| crystal | symmetry | system | method | remark | result |
|---|---|---|---|---|---|
| Rb2MnFeC6N6 | Fm-3m | +0.5% uniaxial strain along [111] | AM05 | - | density of states within about 0.4 eV of the Fermi energy 0.269 states/eV per atom; spin polarisation near the Fermi level -88.74 %; highest spin magnetic moment among all atomic sites 0.871 Bohr magnetons |
| MgScTi4Co6 | I4/mmm | at 15 GPa | GGA-PBEsol | - | density of states within about 0.4 eV of the Fermi energy 0.856 states/eV per atom; highest spin magnetic moment among all atomic sites 0.000 Bohr magnetons |
| FeMn₂Pd₉ | P-3m1, trigonal | - | r²SCAN+rVV10 | - | density of states within about 0.4 eV of the Fermi energy 0.673 states/eV per atom; spin polarisation near the Fermi level -26.53 %; highest spin magnetic moment among all atomic sites 4.216 Bohr magnetons |
| ordered WVS₀.₅Te₃.₅ | P3m1, trigonal | +1% isotropic strain within the (0001) plane | rev-vdW-DF2 | - | density of states within about 0.4 eV of the Fermi energy 0.386 states/eV per atom; spin polarisation near the Fermi level -9.03 %; highest spin magnetic moment among all atomic sites 0.862 Bohr magnetons; strain energy per atom 1.995 meV atom⁻¹; avg. in-plane stress (+ = tension) 1.411 GPa |
| Cu₃LaO₄ | Pm-3n, cubic | - | MS1 | - | density of states within about 0.4 eV of the Fermi energy 0.398 states/eV per atom |
| Ag₃Cr | I4/mmm, tetragonal | - | PBEsol+SOC | - | density of states within about 0.4 eV of the Fermi energy 0.330 states/eV per atom; highest spin magnetic moment among all atomic sites 3.788 Bohr magnetons; maximum magnitude of the site-projected orbital moment 0.030 Bohr magnetons |
| PdSi₃Zr₃ | C2/m, monoclinic | +4.5% biaxial (001) strain at constant perpendicular cell length | r²SCAN | - | density of states within about 0.4 eV of the Fermi energy 0.461 states/eV per atom; strain energy per atom 71.69 meV atom⁻¹; avg. in-plane stress (+ = tension) 13.26 GPa |
| InSbSeTe2 | R-3m | R-3m order with 0% unlike pairs | SOGGA11 | doubtful | density of states within about 0.4 eV of the Fermi energy 0.306 states/eV per atom |
| La₂NiSn | Pnma, orthorhombic | - | r²SCAN | - | density of states within about 0.4 eV of the Fermi energy 0.701 states/eV per atom; isotropic shear modulus μ (Hill approximation) 24.10 GPa; Young's modulus E in the Hill approximation 62.93 GPa; ν_VRH 0.306; polycrystalline P-wave velocity 3.581 km/s; polycrystalline transverse sound velocity 1.894 km/s |
| Pt₆Ta₇ | R-3m, rhombohedral | - | AM05 | - | density of states within about 0.4 eV of the Fermi energy 0.704 states/eV per atom |
| Ag₈In₃Sn | R3m, rhombohedral | - | HSE03 | - | density of states within about 0.4 eV of the Fermi energy 0.314 states/eV per atom |
| Fe₄Pd₃Pt | I4/mmm, tetragonal | AFM, alternating (001) planes | r²SCAN | - | density of states within about 0.4 eV of the Fermi energy 0.720 states/eV per atom; highest spin magnetic moment among all atomic sites 3.191 Bohr magnetons |
| Ga₆Nb₅ | Cmmm, orthorhombic | - | r²SCAN | - | density of states within about 0.4 eV of the Fermi energy 0.375 states/eV per atom |
| CGe₄Si₇ | Pm, monoclinic | - | optB88-vdW | - | density of states within about 0.4 eV of the Fermi energy 0.066 states/eV per atom |
| ordered VTa₀.₅Nb₀.₅O₄ | Cmm2, orthorhombic | AFM, alternating (110) planes | r²SCAN+rVV10 | - | density of states within about 0.4 eV of the Fermi energy 0.472 states/eV per atom; highest spin magnetic moment among all atomic sites 1.723 Bohr magnetons |
| Hg₃Mg₃Se₅Te | C2/m, monoclinic | - | r²SCAN | - | density of states within about 0.4 eV of the Fermi energy 0.222 states/eV per atom |